First-principles data

r2SCAN predicts that monoclinic Cu2HgSiSe2S2 [C2, #5] has a shear modulus G of 28 GPa and a Young's modulus E of 74 GPa.
r2SCAN predicts that La11V4O26 [P-1] has a shear modulus G of 41 GPa and a Young's modulus E of 106 GPa.